Simulation summary

Task: estimate the PBEsol result for a neutral C vacancy (next to 6 Zr) in ScZrSnC (space group P-3m1) (32-atom cell).
Answer: electronic density of states near the Fermi level (within about 0.4 eV) 0.469 states/eV per atom

Task: estimate the SevenNet-l3i5+D3(BJ) (machine-learned potential) result for cubic As4 Co3 Ir1 Ti4 (space group P4̄3m, #215).
Answer: polycrystalline transverse sound velocity 2.336 km/s and θD^el 315.8 K

Q: What does LDA give for Na substituting for In in phi-AgIn2 (space group I4/mcm) (1 in 16)?
A: The electronic density of states near the Fermi level (within about 0.4 eV) is 0.389 states/eV per atom.

Q: What does HSE06 give for orthorhombic B1 C1 Co5 Ga1 (space group Imm2, #44) (remark: doubtful: it relaxed to a cell whose proportions differ from the given one's by over 8%)?
A: The magnetization M is 0.84 μB/atom.